formula	space group	functional	calculated band gap [eV]	expt.
LaNbSi3	P63/mmc	DFT-r2SCAN	0.00	-
theta-alumina	C2/m, No. 12	DFT-HSE06	6.57	band gap = 7.4 eV (θ)
Be15 S16 Ti1	I-43m, No. 217	DFT-HSE06	1.87	-
N6 Y1 Zr4	Cmcm, No. 63	DFT-PBEsol	0.00	-
RbK2OCl	P4/mbm	DFT-HSE06	2.26	-
O33 Pb27 Rh1 Ti2	P1, No. 1	DFT-HSE06	1.21	-
Sr7Cu16TiO24	Cm	DFT-r2SCAN	0.23	-
Li1 Pt4 Sc3	Im-3m, No. 229	r²SCAN+rVV10	0.00	-
Co1 Ga2 Ni1	Fm-3m, No. 225	DFT-r2SCAN	0.00	-
Cu3 Te3 Tl1	R-3, No. 148	DFT-r2SCAN	0.00	-
TlLa5Se8	I-4	DFT-HSE06	1.89	-
ilmenite-type magnesium metastannate	R-3, No. 148	QSGW	6.72	MgSnO3 (phase not stated): optical gap = 3.38 eV (film, direct allowed, spray-deposited from 1:1 Mg:Sn solution, annealed at 500 C, Tauc plot)
Ag3 S4 Ta1	P-43m, No. 215	DFT-r2SCAN	2.05	-
Ba1 Cd1 S2	Pnma, No. 62	DFT-HSE06	2.78	-
Ga1 Na1 P1	C2/m, No. 12	DFT-HSE06	1.08	-
cesium tetrafluoroborate (CsBF4)	Pnma, No. 62	G0W0 with spin-orbit coupling	13.09	-